We ran RPBE//rev-vdW-DF2 on the RuH* → Ru* + H* step on the mixed Al–Ru-terminated RuAl(110) slab and found that its E_a from the adsorbed reactant is 0.13 eV.
When substitutional Mo on the Si site (MoSi) in hexagonal Ti3SiC2 (titanium silicocarbide) [P63/mmc, hexagonal] is calculated with r2SCAN (remark: not checked against measurements), the Mo impurity formation energy, referenced to bulk Mo and bulk Si is 1.61 eV.
When substitutional Cr on the Mg site (CrMg) in tetragonal MgSe2Zn [P-4m2, tetragonal] (alloy with an ordered atomic arrangement) is calculated with DD-RSH-CAM (remark: this method missed its lab check), the most positive stable charge state is 1 e and the minimum stable charge q_min is -1 e.
We ran HSE06-D3(BJ) on r2SCAN+rVV10 geometries on SnSSe (Se/Sn/S, bottom to top) atop monolayer HfSe2, AbC CaB stacking (sites labeled bottom to top, uppercase for anions and lowercase for cations, strained to the same lattice parameter) (remark: not checked against measurements) and found that its electrostatic potential difference (vacuum above minus vacuum below) is -262.4 mV.
When the H interstitial near the interfaces of a Hf0.5Zr0.5O2/SiO2/Si(001) gate stack (0.7 Angstrom into the amorphous SiO2 layer from interface 2, the first SiO2–Hf0.5Zr0.5O2 interface, bonded to 1 O at charge +1, to 1 Hf at charge -1) is calculated with HISS (remark: one site in one model; the H stays a proton, with its electrons on the stack's own atoms; its depth differs with its charge; the same calculation in HSE06 missed its lab check), the effective Hubbard correlation energy U of the defect at charge 0 is -4.19 eV.
When the reaction SiFCH3* → CH3* + SiF* on Ni/Si-terminated NiSi(010) (axes b < a < c) is calculated with harmonic transition-state theory on optB88-vdW//rev-vdW-DF2 (remark: the same calculation in rev-vdW-DF2 missed its lab check on barriers), the log10 of the forward rate constant in s⁻¹ at 200 °C is 5.3, the log10 of the forward rate constant in s⁻¹ at 300 °C is 6.5, the log10 of the forward rate constant in s⁻¹ at 400 °C is 7.3 and the log10 of the reverse rate coefficient in s⁻¹ per surface site at 300 °C, for unit coverages of the reacting species is 4.0.
When Te on As's site next to a vacancy of Ga in CuAu-I ordered InGaAs2 [P-4m2] (In and Ga in alternate (001) planes (the real alloy is mostly random), charge -2, atom: In with 3 As at 2.62 to 2.63 Å and 1 Te at 2.80 Å, 2.8 Å from the defect) is calculated with r2SCAN ΔSCF (remark: such values missed their lab check, which had only other elements; one k-point can split like atoms by about 0.3 eV), the In 3d binding energy shift with respect to the pristine bulk is -0.25 eV, the initial-state In 3d binding-energy shift with respect to the pristine crystal is -0.24 eV and the core-hole screening component of the indium 3d XPS chemical shift vs. the defect-free crystal is -0.01 eV.
We ran r2SCAN+rVV10 on rescaled r2SCAN geometries on interstitial Br in HfN [Fm-3m] (Br takes a site of N and pushes that atom out, under 1 bar each of HBr and H2, if no compound forms) (remark: not checked against measurements; the small cell strains the interstitial, raising its energy) and found that its base-10 logarithm of the solid solubility of bromine at 100 °C in atoms per matrix atom is -147.5, its base-10 logarithm of the solid solubility of bromine at 400 °C in atoms per matrix atom is -84.0 and its base-10 logarithm of the solid solubility of bromine at 800 °C in atoms per matrix atom is -54.5.
When the reaction BCl3 → BCl2* + Cl* (dissociative adsorption) on clean monoclinic HfO2 (-111) surface (in-plane supercell area of 1.31 nm²) is calculated with rev-vdW-DF2//r2SCAN+rVV10 (remark: r2SCAN+rVV10 missed its lab check on barriers), the activation energy E_a measured from the adsorbed state is 0.16 eV, the E(TS) − E(separated reactants) is -2.47 eV and the reverse barrier is 0.07 eV.
We ran PBEsol ΔSCF on r2SCAN+rVV10 geometries on a C atom (in C16H41HfN4; bonded to 3 H and C; one of 8 alike) of reacted Hf(NEt2)4 (turned into C16H41HfN4 (with H from the slab, on O)) on amorphous Al2O3 surface with OH at an areal density of 7.2 nm⁻² (areal coverage of 0.45 per square nanometer) (remark: its lab check passed, but had no case like this; one small patch, and a learned potential made the glass; the surface is metastable, as it has a lower form; other products may be lower) and found that its BE(C 1s) relative to E_vac of the surface prior to adsorption (single-line experimental calibration) is 289.84 eV.
When TiCpCl3 adsorbed on Si-terminated C54-TiSi2(111) precovered with 8.8 Si per nm² (1.82 nm² cell) is calculated with optB88-vdW//rev-vdW-DF2 (remark: the same calculation in rev-vdW-DF2 missed its lab check on clean surfaces; the search may have missed a lower arrangement of the layer; the clean surface's cell may differ in width), the ΔE_ads relative to the clean surface (positive = weaker adsorption) is -0.10 eV.
When the etch step *ZnCl + HCl(g) → *ZnCl-Cl + H (on 1 O), where Cl is shared with Zn (HCl splitting its H-Cl bond; once the site has reacted with 1 HCl) on bare (10-10) surface of wurtzite ZnO (simulation cell of 1.34 nm²) is calculated with r2SCAN+rVV10 (remark: charges from the smooth valence density), the Bader charge summed over all atoms from the incoming gas in the adsorbed-product configuration is 0.03 e.
We ran HSE06 on r2SCAN geometries on the recoil ejection of Ga from the surface of GaN(0001) carrying 3 Cl per 4 outermost Ga (θ = 0° kick along the outward normal to Ga, anchored by 3 Ga-N and 2 Ga-Cl bonds, 2.12 Å below the highest atom, 1.05 nm² cell, 0 K) (remark: not checked against measurements) and found that its vertical dissociation energy for removing a neutral gallium atom at fixed geometry is 10.26 eV.
We ran rev-vdW-DF2 on SiH2CH3 adsorbed on Co/Si-terminated CoSi(100) precovered with 13.7 Si per nm² (1.17 nm² cell) (remark: this method missed its lab check on clean surfaces) and found that its formation energy w.r.t. CH4(g) + SiH4(g) + H2(g) is -0.60 eV and its ΔE_ads relative to the clean surface (positive = weaker adsorption) is 0.42 eV.
We ran ωB97X-D3(BJ) on the gas-phase ligand exchange Mo(CH2CHCH2)Cp(CO)2 + BCl3 → MoCpCl(CO)2 + BCl2CH2CHCH2 and found that its singlet TS entropy with respect to the isolated reactants (step 1 of 2, 298 K, 1 bar) is -187.2 J/(mol K) and its ΔZPVE (TS minus isolated reactants, singlet PES, step 1 of 2) is 3.0 kJ mol⁻¹.
We ran rev-vdW-DF2 on SiH3(NMe2) adsorbed on Pt(111), with a quarter layer of O in fcc hollows (2×2) (molecular adsorption, coverage 0.94 nm⁻²) (remark: at best metastable, as a reacted form is lower in r2SCAN+rVV10) and found that its shortest N-Pt bond length between adsorbate and surface is 2.30 Å.
We ran r2SCAN+rVV10 on the etch step (*N)2(*NH)SiH + HF(g) + HF(g) → (*N)2SiHF···*NH2 + HF(g) (HF adding across the Si-N back bond (to *NH), with a second HF as the proton's relay) on β-Si3N4(0001) with 6.0 Si-H and 6.0 NH per nm² (1.50 nm² cell) (remark: this method missed its lab check on barriers) and found that its E_a (from the adsorbed state) is 0.57 eV, its ΔE‡ measured from the separated reactants is -0.48 eV, its E_a,rev (from adsorbed products) is 0.11 eV and its overall barrier height (greatest energy of any state above any preceding one, desorption steps included) is 1.03 eV.
We ran r2SCAN+rVV10 on the band of the bend of OH bonded to Ru and Si (mixed with the bend of OH bonded to Si; one mode per cell) at the reacting site before the step O-H* + O-Ru(EtCp)* → (O)2Ru* + EtCpH (earlier: Ru(EtCp)(dmpd) binds at O-H and loses dmpd as Hdmpd; dmpd = 2,4-dimethylpentadienyl) on a-SiO2 with 4.1 surface OH sites per nm² (in-plane cell area of 1.5 nm²) (remark: not checked against measurements; one small patch, and a learned potential made the glass) and found that its infrared intensity per cell for polarization perpendicular to the surface is 14 km/mol.
When substitutional Pt on the Ga site (PtGa) in cubic AlGa3P4 [P-43m, cubic] (alloy with an ordered atomic arrangement) is calculated with DD-RSH-CAM, the nearest-neighbor Pt-P distance (charge state -2) is 2.33 Å, the platinum displacement from the lattice site in the -2 charge state is 0.01 Å, the nearest-neighbor Pt-P distance (charge state -3) is 2.31 Å and the platinum displacement from the lattice site in the -3 charge state is 0.01 Å.
We ran r2SCAN on V_As+F near the interface of Al2O3 and As-terminated GaAs(001) (0.7 Å beneath the top (001) surface of GaAs, As-terminated, in contact with Al2O3, interface 1) (remark: one site in one model; the defect moves or rebonds away from this site; includes a wider rearrangement of the stack; its depth differs with its charge; not checked against measurements) and found that its F passivation (binding) energy vs. interstitial F at 8.9 Å depth in GaAs, E_F − E_VBM = 0 in GaAs, positive if bound is 3.98 eV.
We ran ωB97M-V/SMD//B3LYP-D4 on the second transition state in the aqueous cleavage of the Si-N bond of Si(SiH3)3-NHSiH3 (a cluster model of silicon-rich nitride) by acid hydrolysis with H3O⁺ (3 further explicit waters, etchant at 1 mol/L, associative path; at this point: Si-N breaks and H transfer) and found that its Si-N WBO (bond to leaving group) is 0.11, its intrinsic atomic orbital (IAO) charge on the Si center is 0.42 e and its charge of the departing N atom in the intrinsic atomic orbital basis is -1.01 e.
We ran r2SCAN+rVV10 on the band of the antisymmetric N-C stretch of CH3 bonded to N (mixed with the rock of CH3 bonded to N; the lower in wavenumber of 2 such; one mode per cell) at the reacting site before the step SiMe3* → SiMe2* + Me* (earlier: SiMe3(NMe2) dissociates at its bond to NMe2) on Al(111) with no preadsorbed species (in-plane cell area of 1.1 nm²) (remark: such values missed their lab check in r2SCAN+rVV10) and found that its harmonic frequency is 1042 cm-1 and its harmonic band position after H → D exchange is 814 cm-1.
We ran rev-vdW-DF2 on a bilayer of PtSSe (Se-Pt-S from the bottom) on PtSe2 sliding from AbC AcB to AbC BaC stacking (sites lettered from the bottom, anions in capitals, strained to a common lattice) (remark: not checked against measurements) and found that its lattice constant is 3.669 Å, its change in the potential step ΔV = V(vacuum above) − V(vacuum below) is -171.0 mV and its switchable 2D sheet polarization (half the size of the change in dipole per area normal to the plane) is 0.757 pC/m.
We ran r2SCAN+rVV10 on t-Hf0.75Zr0.25O2:Ga (P42/nmc) with 12.5% Ga on the cation sublattice and 3.12% charge-compensating V_O on the O sublattice (fully relaxed Hf21Zr7Ga4O62 supercell, one special quasi-random structure) (remark: not checked against measurements; the tetragonal cell is distorted, and is tetragonal only on average) and found that its shortest axis of the pseudocubic unit cell is 5.033 Å, its intermediate pseudo-cubic cell parameter is 5.077 Å and its longest edge of the pseudocubic cell is 5.120 Å.
When the vacancy-W pair (VGa–WIn) in monoclinic InGaZnO4 (indium gallium zinc oxide) [P2/m, monoclinic] (cation-ordered structure, In site coordinated by 6 O, average distance 2.19 Å, total magnetic moment 1 μB for q = +1 and 0 μB for q = 0, metastable configuration for q = +1) is calculated with HSE06 (remark: the same atoms are lower as another defect; such values missed their lab check), the ΔE_rel at q = +1, initial geometry q = 0 is 0.79 eV, the Huang–Rhys factor S for relaxation in charge state +1 from the geometry of charge state 0 is 29, the effective vibrational energy ħΩ of the charge +1 state along the +1/0 configuration coordinate is 21 meV, the ΔE_rel at q = 0, initial geometry q = +1 is 1.16 eV, the Huang–Rhys factor S for relaxation in charge state 0 from the geometry of charge state +1 is 37 and the effective vibrational energy ħΩ of the charge 0 state along the +1/0 configuration coordinate is 27 meV.
We ran r2SCAN on cubic ZrC (zirconium monocarbide) [Fm-3m, cubic] (fully relaxed (111)[11-2] shear deformation) (remark: past the first instability in r2SCAN) and found that its ΔV/V_0 at shear strain γ = 17.5% is 2.6 %, its ΔV/V_0 at shear strain γ = 21% is 3.8 %, its ΔV/V_0 at shear strain γ = 24.5% is 5.1 %, its ΔV/V_0 at shear strain γ = 28% is 6.6 %, its ΔV/V_0 at shear strain γ = 31.5% is 8.1 % and its ΔV/V_0 at shear strain γ = 35% is 9.9 %.
We ran PBEsol on ZrO2 with the monoclinic P21/c structure and dual cation substitution by Ge (3.12%) and Ce (3.12%) (fully relaxed Zr30GeCeO64 supercell, one special quasi-random structure) (remark: not checked against measurements) and found that its theoretical bandgap energy (counting any defect levels) is 2.23 eV.
When substitutional defect (CF)_S in an unsupported 2H-WS2 monolayer is calculated with r2SCAN+rVV10 (remark: depends on the cell's size; such values missed their lab check), the (+/0) defect level above the top of the valence band is -0.26 eV, the (+/0) defect level below the bottom of the conduction band is 2.24 eV and the Fermi-level position of the +1/0 charge-state transition, with the vacuum level as zero is -6.22 eV.
When the reaction Rh(acac)(cod)* → Rh(CH3C(O)CHC(CH2)O)(cod)* + H* on Rh(111) precovered with 10.2 Si per nm² (1.57 nm² cell, acac: acetylacetonate, cod: 1,5-cyclooctadiene) is calculated with harmonic transition-state theory on r2SCAN+rVV10//rev-vdW-DF2 (remark: the same calculation in rev-vdW-DF2 missed its lab check on clean surfaces' barriers; a bond is so stretched that an adsorbate may be little more than its pieces; an adsorbed state may be short-lived; the slab's lower magnetic state isn't used; may be too fast, as any rise to the separated fragments isn't counted), the log10 of the forward rate constant in s⁻¹ at 200 °C is 1.0, the log10 of the forward rate constant in s⁻¹ at 300 °C is 3.1 and the log10 of the forward rate constant in s⁻¹ at 400 °C is 4.6.
We ran r2SCAN on orthorhombic Ni2Si (dinickel silicide) [Pnma, orthorhombic] (Co2Si-type cell with c > a > b, [100] shear loading on (010), otherwise stress-free) and found that its ΔV/V_0 at shear strain γ = 13.1% is 0.5 %, its ΔV/V_0 at shear strain γ = 14% is 0.5 %, its ΔV/V_0 at shear strain γ = 15.8% is 0.7 % and its ΔV/V_0 at shear strain γ = 17.5% is 0.8 %.
When the conversion of [SiF3(SiH2BH3)]⁻ and H2O to [SiH3(BH3)]⁻ and SiF3(OH) in water (un-ionized molecules at 1 M in pure water, without explicit solvation) is calculated with ωB97M-V/C-PCM//B3LYP-D4 (remark: checked against only a few measurements), the ΔG of reaction (25 °C) is -96.3 kJ mol⁻¹.
We ran ωB97M-V/SMD//B3LYP-D4 on the second transition state in the aqueous cleavage of the Si-O bond of Si(OSiH3)3-OSiH3 (a cluster model of SiO2) by H3PO4 with H3O⁺ (3 further explicit waters, etchant at 1 mol/L, its parts already together, associative path; at this point: Si-O breaks) and found that its Si-O WBO (bond to leaving group) is 0.22, its intrinsic atomic orbital (IAO) charge on the Si center is 1.89 e and its charge of the departing O atom in the intrinsic atomic orbital basis is -0.85 e.